Computed values

With hybrid DFT (HSE06), we obtain for platinum on the zinc site in wurtzite ZnO (spin magnetic moments of 0 and 1 μB in charge states 0 and -1, respectively, metastable in charge state 0) (remark: from an extrapolated curve; such barriers missed their lab check, and real ones can be far lower) an electron capture barrier from Marcus theory (initial charge state 0) of 0.10 eV and a hole capture barrier from Marcus theory (initial charge state -1) of 0.55 eV.
Calculations on N on As's site next to a vacancy of As in zinc-blende GaAs (F-43m) (net spin 1 μB at charge 0 and 0 μB at charge -1, in a metastable form at charge 0) with DFT (r2SCAN) (remark: one charge is never the lowest (negative U); one vibration describes it poorly; from an extrapolated curve; such barriers missed their lab check, and real ones can be far lower) yield an electron capture barrier from Marcus theory (initial charge state 0) of 0.00 eV, a classical hole capture barrier at charge -1 from the configuration coordinate diagram of 0.00 eV and a hole capture barrier from Marcus theory (initial charge state -1) of 0.00 eV.
With DFT (r2SCAN), we obtain for vanadium on the zirconium site in monoclinic ZrO2 (overall spin moment 2 μB when the defect charge is -1, 3 μB when it is -2) (remark: the host also self-traps holes; from an extrapolated curve; such barriers missed their lab check, and real ones can be far lower) a hole capture barrier from Marcus theory (initial charge state -2) of 2.36 eV.
With HISS, we obtain for Sn on Mg's site in MgO (Fm-3m) (net spin 0 μB at charge +2 and 1 μB at charge +1) (remark: one charge is never the lowest (negative U); such barriers missed their lab check, and real ones can be far lower) an electron capture barrier from Marcus theory (initial charge state +2) of 0.03 eV, a classical hole capture barrier at charge +1 from the configuration coordinate diagram of 2.30 eV and a hole capture barrier from Marcus theory (initial charge state +1) of 2.04 eV.
With hybrid DFT (HSE06), we obtain for interstitial H in theta-Al2O3 (C2/m) (net spin 1 μB at charge 0 and 0 μB at charge -1) (remark: one charge is never the lowest (negative U); such barriers missed their lab check, and real ones can be far lower) an electron capture barrier from Marcus theory (initial charge state 0) of 0.08 eV, a classical hole capture barrier at charge -1 from the configuration coordinate diagram of 0.26 eV and a hole capture barrier from Marcus theory (initial charge state -1) of 0.07 eV.
Calculations on a silicon monovacancy in zircon (ZrSiO4) (overall spin moment 2 μB when the defect charge is 0, 1 μB when it is -1) with DFT (r2SCAN) (remark: the same atoms are lower as another defect; such barriers missed their lab check, and real ones can be far lower) yield an electron capture barrier from Marcus theory (initial charge state 0) of 1.37 eV, a classical hole capture barrier at charge -1 from the configuration coordinate diagram of 0.09 eV and a hole capture barrier from Marcus theory (initial charge state -1) of 0.02 eV.
With DD-r2SCAN, we obtain for boron on the beryllium site in wurtzite BeO (P63mc) (overall spin moment 0 μB when the defect charge is -1, 1 μB when it is -2) (remark: it has rearranged away from the named sites; one charge is never the lowest (negative U); one vibration describes it poorly; from an extrapolated curve; such barriers missed their lab check, and real ones can be far lower) an electron capture barrier from Marcus theory (initial charge state -1) of 0.22 eV.
Calculations on sulfur on the oxygen site paired with an oxygen monovacancy in monoclinic Ga2O3 (3-fold Ga-coordinated O site (mean distance 1.91 Å) and 3-fold Ga-coordinated O site (mean distance 1.91 Å), total magnetic moment 1 μB for q = +1 and 0 μB for q = 0, metastable configuration for q = 0) with DFT (r2SCAN) (remark: one charge is never the lowest (negative U); the host also self-traps holes; such barriers missed their lab check, and real ones can be far lower) yield a hole capture barrier from Marcus theory (initial charge state 0) of 0.13 eV.
With DD-r2SCAN, we obtain for Sb on Ga's site in zinc-blende GaP (F-43m) (net spin 0 μB at charge +2 and 1 μB at charge +1) (remark: such barriers missed their lab check, and real ones can be far lower) an electron capture barrier from Marcus theory (initial charge state +2) of 0.98 eV, a classical hole capture barrier at charge +1 from the configuration coordinate diagram of 0.57 eV and a hole capture barrier from Marcus theory (initial charge state +1) of 0.52 eV.
Calculations on phosphorus on the aluminum site in wurtzite AlN (overall spin moment 0 μB when the defect charge is 0, 1 μB when it is -1) with DFT (r2SCAN) (remark: one charge is never the lowest (negative U); from an extrapolated curve; such barriers missed their lab check, and real ones can be far lower) yield an electron capture barrier from Marcus theory (initial charge state 0) of 0.16 eV and a hole capture barrier from Marcus theory (initial charge state -1) of 0.90 eV.
With DFT (r2SCAN), we obtain for Cl on C's site next to vanadium (V, which isn't a vacancy) on Si's site in 4H-SiC (P63mc) (on the quasi-cubic site of C and the quasi-cubic site of Si, net spin 1 μB at charge +3 and 2 μB at charge +2) (remark: such barriers missed their lab check, and real ones can be far lower) an electron capture barrier from Marcus theory (initial charge state +3) of 1.75 eV, a classical hole capture barrier at charge +2 from the configuration coordinate diagram of 0.00 eV and a hole capture barrier from Marcus theory (initial charge state +2) of 0.00 eV.
Calculations on interstitial oxygen in cubic Y2O3 (spin magnetic moments of 0 and 1 μB in charge states 0 and -1, respectively, metastable in charge state 0) with HISS (remark: a lower electronic state was found; one charge is never the lowest (negative U); one vibration describes it poorly; the host also self-traps holes; from an extrapolated curve; such barriers missed their lab check, and real ones can be far lower) yield a hole capture barrier from Marcus theory (initial charge state -1) of 0.12 eV.